According to PBE0-D3(BJ)//ωB97X-D3(BJ), the gas-phase dissociative ionization e⁻ + Ir(acac) → Ir + acac⁺ (rearranged) + 2 e⁻ (acac: acetylacetonato) (remark: not checked against measurements; includes a large, rough spin-orbit shift) has a thermodynamic threshold (T = 0 K) of 11.51 eV. According to B2GP-PLYP-D3(BJ)//ωB97X-D3(BJ), the gas-phase dissociative ionization e⁻ + Si(OH)(OMe)3 → Si(OMe)3⁺ + OH + 2 e⁻ (remark: not checked against measurements) has a thermodynamic threshold (T = 0 K) of 11.82 eV. At the ωB97M-V//ωB97X-D3(BJ) level, the gas-phase ion-pair formation e⁻ + SnCl(OH)2 → Sn(OH)2⁺ + Cl⁻ + e⁻ (remark: not checked against measurements) shows a thermodynamic threshold (T = 0 K) of 7.70 eV. At the PBE0-D3(BJ)//ωB97X-D3(BJ) level, the gas-phase dissociative ionization e⁻ + SnMe(OH)3 → SnMe(OH)2⁺ + OH + 2 e⁻ (remark: not checked against measurements) shows a thermodynamic threshold (T = 0 K) of 10.98 eV. At the B2GP-PLYP-D3(BJ)//ωB97X-D3(BJ) level, the gas-phase dissociative electron attachment e⁻ + NEtMe2 → CH2NMe2⁻ + CH3 (parent molecule: ethyldimethylamine) (remark: not checked against measurements) shows a thermodynamic threshold (T = 0 K) of 3.67 eV. According to r2SCAN-D4//ωB97X-D3(BJ), the gas-phase DEA reaction TaCl4(OCH2CF3) + e⁻ → TaCl3(OCH2CF3) + Cl⁻ (remark: not checked against measurements) has a thermodynamic threshold (T = 0 K) of 0.43 eV. At the PBE0-D3(BJ)//ωB97X-D3(BJ) level, the gas-phase dissociative electron attachment e⁻ + GeH(OMe) → GeH + OCH3⁻ (remark: not checked against measurements) shows a thermodynamic threshold (T = 0 K) of 2.23 eV. At the r2SCAN-D4//ωB97X-D3(BJ) level, the gas-phase dissociative electron attachment e⁻ + MoO2Br2 → MoOBr2⁻ + O (remark: not checked against measurements) shows a thermodynamic threshold (T = 0 K) of 4.41 eV. According to B2GP-PLYP-D3(BJ)//ωB97X-D3(BJ), the gas-phase dissociative ionization e⁻ + MoCl5(NHtBu) → MoCl4(NHtBu) + Cl⁺ + 2 e⁻ (remark: not checked against measurements; the neutral has a lower form) has a thermodynamic threshold (T = 0 K) of 14.50 eV. According to r2SCAN-D4//ωB97X-D3(BJ), the MoO2I + Cl⁺ + 2e⁻ channel in the electron ionization of gas-phase MoO2ClI (remark: not checked against measurements) has a thermodynamic threshold (T = 0 K) of 17.41 eV. At the ωB97M-V//ωB97X-D3(BJ) level, the gas-phase dissociative electron attachment e⁻ + SiF(NMe2) → SiF + NMe2⁻ (remark: not checked against measurements) shows a thermodynamic threshold (T = 0 K) of 3.74 eV. According to B2GP-PLYP-D3(BJ)//ωB97X-D3(BJ), the gas-phase dissociative ionization e⁻ + InMeEt → InEt + CH3⁺ + 2 e⁻ (remark: not checked against measurements) has a thermodynamic threshold (T = 0 K) of 10.83 eV. At the CCSD(T)//ωB97X-D3(BJ) level, the gas-phase dissociative electron attachment e⁻ + SnCl(OMe) → Sn(OMe) + Cl⁻ (remark: not checked against measurements) shows a thermodynamic threshold (T = 0 K) of 0.64 eV. At the r2SCAN-D4//ωB97X-D3(BJ) level, the gas-phase dissociative ionization e⁻ + iPr → CMe2 + H⁺ + 2 e⁻ (parent molecule: isopropyl radical) (remark: not checked against measurements; a ground state's spin is unsure) shows a thermodynamic threshold (T = 0 K) of 18.22 eV. According to B2GP-PLYP-D3(BJ)//ωB97X-D3(BJ), the F-loss channel forming CCl2⁻ in DEA to gaseous CFCl2 (remark: not checked against measurements) has a thermodynamic threshold (T = 0 K) of 2.57 eV. According to r2SCAN-D4//ωB97X-D3(BJ), the gas-phase dissociative electron attachment e⁻ + BH(OMe) → B(OMe) + H⁻ (remark: not checked against measurements) has a thermodynamic threshold (T = 0 K) of 1.95 eV. According to ωB97M-V//ωB97X-D3(BJ), the gas-phase dissociative electron attachment e⁻ + GaMe(OH)2 → Ga(OH)2⁻ + CH3 (remark: not checked against measurements) has a thermodynamic threshold (T = 0 K) of 1.15 eV. At the CCSD(T)//ωB97X-D3(BJ) level, the gas-phase ion-pair formation e⁻ + MoCl2Br2 → MoClBr2⁺ + Cl⁻ + e⁻ (remark: not checked against measurements; some of this molecule's thresholds have a large triples correction) shows a thermodynamic threshold (T = 0 K) of 8.60 eV. At the r2SCAN-D4//ωB97X-D3(BJ) level, the gas-phase dissociative electron attachment e⁻ + Ni(CO)3(py) → Ni(CO)3⁻ + pyridine (py: pyridine) (remark: not checked against measurements; the double hybrid and the other functionals disagree) shows a thermodynamic threshold (T = 0 K) of -0.52 eV. At the ωB97M-V//ωB97X-D3(BJ) level, the gas-phase dissociative ionization e⁻ + TiCl4(PH3) → TiCl3(PH3) + Cl⁺ + 2 e⁻ (remark: not checked against measurements) shows a thermodynamic threshold (T = 0 K) of 16.04 eV. At the PBE0-D3(BJ)//ωB97X-D3(BJ) level, the gas-phase dissociative electron attachment e⁻ + AlF3(OMe2) → AlF2(OMe2)⁻ (as loosely held pieces) + F (remark: not checked against measurements) shows a thermodynamic threshold (T = 0 K) of 5.68 eV. At the ωB97M-V//ωB97X-D3(BJ) level, the gas-phase dissociative electron attachment e⁻ + V(OMe) → V⁻ + OCH3 (remark: not checked against measurements) shows a thermodynamic threshold (T = 0 K) of 3.25 eV. According to r2SCAN-D4//ωB97X-D3(BJ), the gas-phase dissociative ionization e⁻ + Ni(C2H4)(CO) → Ni(C2H4) + CO⁺ + 2 e⁻ (remark: not checked against measurements) has a thermodynamic threshold (T = 0 K) of 16.32 eV. At the r2SCAN-D4//ωB97X-D3(BJ) level, the gas-phase dissociative ionization e⁻ + Et2O → CH3CH2OCH2 + CH3⁺ + 2 e⁻ (parent molecule: diethyl ether) shows a thermodynamic threshold (T = 0 K) of 13.48 eV. At the PBE0-D3(BJ)//ωB97X-D3(BJ) level, the gas-phase dissociative electron attachment e⁻ + TiF2(OH)2 → TiF(OH)2⁻ + F (remark: not checked against measurements) shows a thermodynamic threshold (T = 0 K) of 5.34 eV. At the ωB97M-V//ωB97X-D3(BJ) level, the gas-phase dissociative electron attachment e⁻ + V(NMe2)4 → V(NMe2)3⁻ + NMe2 (remark: not checked against measurements) shows a thermodynamic threshold (T = 0 K) of 2.24 eV. At the PBE0-D3(BJ)//ωB97X-D3(BJ) level, the gas-phase dissociative ionization e⁻ + GaMe(SiMe3) → GaMe⁺ + SiMe3 + 2 e⁻ (remark: not checked against measurements) shows a thermodynamic threshold (T = 0 K) of 9.01 eV. According to CCSD(T)//ωB97X-D3(BJ), the gas-phase DI channel e⁻ + Si2H5Cl → 2e⁻ + SiH3SiHCl⁺ + H (parent molecule: chlorodisilane) (remark: not checked against measurements) has a thermodynamic threshold (T = 0 K) of 11.15 eV. According to B2GP-PLYP-D3(BJ)//ωB97X-D3(BJ), the gas-phase dissociative ionization e⁻ + LuMe3 → LuMe2⁺ + CH3 + 2 e⁻ (remark: not checked against measurements) has a thermodynamic threshold (T = 0 K) of 8.67 eV. At the B2GP-PLYP-D3(BJ)//ωB97X-D3(BJ) level, the gas-phase ion-pair formation e⁻ + SiH3(iBu) → SiH2(iBu)⁺ + H⁻ + e⁻ (remark: not checked against measurements) shows a thermodynamic threshold (T = 0 K) of 10.06 eV. According to ωB97M-V//ωB97X-D3(BJ), the gas-phase ion-pair formation e⁻ + Ni(CO)2(py) → Ni(CO)2⁻ + pyridine⁺ + e⁻ (py: pyridine) (remark: not checked against measurements; the double hybrid and the other functionals disagree) has a thermodynamic threshold (T = 0 K) of 9.66 eV. At the B2GP-PLYP-D3(BJ)//ωB97X-D3(BJ) level, the gas-phase dissociative electron attachment e⁻ + SnHCl → SnH + Cl⁻ (remark: not checked against measurements) shows a thermodynamic threshold (T = 0 K) of 0.32 eV.